{"formula": "C", "sg": "Fd-3m", "case": "Ge-vacancy complex (Ge_C–V_C), charge 0, spin 1, about D3d symmetry, nucleus: C with 4 C at 1.53 to 1.56 Å, 1.53 Å from the atom with the most spin, mean of 6 alike", "xc": "r²SCAN on HSE06 geometries", "site spin magnetisation (Voronoi-cell integration) [electrons]": -0.002}
{"formula": "single O atom adsorbed on clean ZrN(100)", "xc": "transition-state theory on RPBE with r²SCAN+rVV10's prefactor", "remark": "the same calculation in r2SCAN+rVV10 missed its lab check on barriers; the program warned about an electronic state", "single-path hopping rate in the most favorable direction at 25 °C [s⁻¹]": 67000, "single-path hopping rate in the most favorable direction at 100 °C [s⁻¹]": 2.3e+06, "single-path hopping rate in the most favorable direction at 250 °C [s⁻¹]": 1.3e+08, "single-path hopping rate in the most favorable direction at 400 °C [s⁻¹]": 1.2e+09}
{"formula": "wurtzite GaN", "case": "Ca-for-Ga substitution (Ca_Ga), in the q = -1 charge state", "xc": "PBEsol (partly with r²SCAN force constants) + T-matrix", "remark": "not checked against measurements; the defect's scattering is probably a little low; a charged defect's resonance can depend on the cell's size", "frequency of the lowest phonon-scattering resonance, sharp or broad, determined from scattering phase shifts [THz]": 3.8}
{"formula": "In-Zn-O in the amorphous phase (In:Zn at. ratio 2:1)", "case": "metal atom (of those within 4 Å) whose 1s level changes most at interstitial H (charge +1)", "xc": "HSE06 ΔSCF on r²SCAN geometries", "remark": "not checked against measurements; a learned potential made the glass; some sites aren't minima in HSE06; some sites include a lasting rearrangement of the glass", "Zn 2p binding energy shift scatter (1σ, 14 sites where the selected atom is Zn) [eV]": 0.23}
{"formula": "4H-CSi", "case": "Pd-for-Si substitution (Pd_Si), 4H polytype, charge +1, spin 1/2, on the hexagonal site of Si, about C3v symmetry, nucleus: Si with 4 C at 1.87 to 1.88 Å, 5.01 Å from the atom with the most spin, mean of 3 alike", "xc": "HSE06 hybrid DFT", "remark": "the isotropic part lacks core polarization", "smallest-magnitude principal value of the ²⁹Si hyperfine tensor [MHz]": -10.2, "middle principal silicon-29 HFC value by magnitude [MHz]": -10.6, "²⁹Si HF tensor principal value A_ii (largest in magnitude) [MHz]": -14.5}
{"formula": "migration of the N atom deeper into PtSi at its Si-terminated (011) surface", "case": "axis order b < a < c, 1.3 nm⁻² of N, most stable site (depth ≤ 2.37 Å) to most stable site (depth 2.37–4.73 Å)", "xc": "BEEF-vdW + harmonic transition-state theory on rescaled rev-vdW-DF2 geometries and vibrations", "remark": "not checked against measurements; a whole plane shifted sideways, so it may depend on the slab's size", "base-10 logarithm of the rate constant in s⁻¹ at 200 °C": -0.9, "base-10 logarithm of the rate constant in s⁻¹ at 300 °C": 1.5, "base-10 logarithm of the rate constant in s⁻¹ at 400 °C": 3.3}
{"formula": "pristine wurtzite ZnO(10-10)", "case": "ligand transfer O* + BF3 → O-BF2* + F*, which hands F to a top Zn atom (originally bonded to 3 O), in-plane supercell area: 1.34 nm2", "xc": "r²SCAN+rVV10", "remark": "the saddle covers only a later part of the step", "ΔZPE‡ (separated reactants → TS) [eV]": 0.01}
{"formula": "amorphous Ga-Zn oxide (Ga:Zn = 1:1)", "case": "O atom (bonded to 2 Ga and 1 Zn; 2.74 Å from the defect) at interstitial H (charge -1; as H on metal; nearest metals Zn at 1.6 Å, Zn at 1.7 Å, Ga at 2.8 Å, Ga at 3.3 Å and Zn at 3.4 Å)", "xc": "r2SCAN meta-GGA", "remark": "such values missed their lab check; a learned potential made the glass; usually not the lowest form at this charge; includes a lasting rearrangement of the glass", "¹⁷O quadrupole coupling C_Q (eQV_zz/h) [MHz]": 3.72, "η_Q": 0.70}
{"formula": "wurtzite AlN", "sg": "P63mc", "case": "Ge on Al's site next to Li on Al's site, in its lowest form at each charge", "xc": "HSE06 hybrid DFT", "remark": "not checked against measurements", "lowest eigenvalue of the elastic dipole tensor in charge state -1, with the Fermi level at the VBM (positive for lattice expansion) [eV]": -2.3, "intermediate principal value of the elastic dipole tensor (positive = expansive) for charge state -1, Fermi level at the VBM [eV]": 8.3, "largest eigenvalue of the defect force-dipole tensor at charge -1, with the Fermi level at the valence band edge (positive when the defect expands the lattice) [eV]": 8.6}
{"formula": "oxidative addition reaction IrCl3 + SiH2Cl2 → IrH(SiHCl2)Cl3 in the gas phase", "xc": "transition-state theory with Eckart tunneling on PW6B95-D3(BJ)//ωB97X-D3(BJ)", "remark": "the same calculation in ωB97M-V missed its lab check on rates; overstated, as the saddle lies below the reactants; may be far slower at low pressure; another path may be far faster; strong spin-orbit coupling is left out", "log10 of the bimolecular rate constant in cm³/(molecule·s) at 100 °C (high-pressure limit)": -10.7, "log10 of the bimolecular rate constant in cm³/(molecule·s) at 200 °C (high-pressure limit)": -11.6, "log10 of the bimolecular rate constant in cm³/(molecule·s) at 300 °C (high-pressure limit)": -12.2, "log10 of the bimolecular rate constant in cm³/(molecule·s) at 400 °C (high-pressure limit)": -12.6}
{"formula": "gaseous Zn(acac)", "case": "name: (acetylacetonato)zinc", "xc": "binary-encounter-Bethe (BEB) theory on G0W0 levels//ωB97X-D3(BJ)", "remark": "not checked against measurements", "50 eV total electron ionisation (EI) cross-section [Å²]": 16.6, "70 eV total electron ionisation (EI) cross-section [Å²]": 18.0, "100 eV total electron ionisation (EI) cross-section [Å²]": 18.0, "200 eV total electron ionisation (EI) cross-section [Å²]": 15.3, "500 eV total electron ionisation (EI) cross-section [Å²]": 9.62, "1000 eV total electron ionisation (EI) cross-section [Å²]": 6.05}
{"formula": "amorphous In-Ga oxide (In:Ga = 1:5)", "case": "O atom (bonded to 1 In and 2 Ga; 3.14 Å from the defect) at an O vacancy with two H 4.0 and 5.8 Å away (charge +2; as one H on metal and a hydroxyl; the missing O was bonded to 3 Ga; the metals nearest to the vacant site are Ga at 2.1 Å, Ga at 2.2 Å, Ga at 2.6 Å, Ga at 2.8 Å and Ga at 3.0 Å)", "xc": "r2SCAN meta-GGA", "remark": "such values missed their lab check; a learned potential made the glass; includes a lasting rearrangement of the glass", "¹⁷O quadrupole coupling C_Q (eQV_zz/h) [MHz]": 5.58, "η_Q": 0.28}
{"formula": "unpassivated (110) face of rutile-structured SnO2", "case": "ordered monolayer of the phosphonic acid C11H25O4P (R-PO(OH)2 → RPO3H* + H*, R = 11-hydroxyundecyl, H* on a surface anion), molecular coverage 4.66 nm⁻², 2 per periodic cell", "xc": "r²SCAN+rVV10 on rev-vdW-DF2 geometries", "remark": "not checked against measurements; sensitive to the slab's thickness; not every molecule is bonded to the surface; a proton has passed between the heads, so the equation gives their average form", "grafting energy per molecule from the vapour onto the ungrafted surface (favourable when negative) [eV]": -3.87}
{"formula": "Al3Cu2", "sg": "P-3m1", "case": "unsupported nanowire of diameter 0.47 nm with its axis along [2-1-10], made, 5 atoms/cell, cell formula Al3Cu2, 300 K, I ∥ wire axis", "xc": "RPBE on rescaled r²SCAN geometries", "remark": "not checked against measurements; run without spin, though it may be magnetic", "ballistic conductance [G₀]": 2.89, "ballistic conductance per unit cross-sectional area [×10¹⁵ S/m²]": 1.22, "area-normalized ballistic conductance relative to bulk": 2.00, "(σ/τ)/(σ/τ)_bulk at equal constant τ": 1.47}
{"formula": "MgO", "sg": "Fm-3m", "case": "Sc on Mg's site next to a vacancy of Mg, in its lowest form at each charge", "xc": "DD-r²SCAN", "remark": "not checked against measurements", "relaxation volume of the defect with charge 0 [Å³]": 5.4}
{"formula": "Ga-Zn-O in the amorphous phase (Ga:Zn at. ratio 1:2)", "case": "O atom (neighbours Ga at 1.80 Å (which has 4 O), Ga at 1.89 Å (4 O), Zn at 1.98 Å (4 O)), pristine structure from quench run 3", "xc": "LAK ΔSCF on r²SCAN geometries", "remark": "not checked against measurements; a learned potential made the glass", "O 1s core-level binding energy shift relative to the O average in the defect-free film [eV]": 0.05}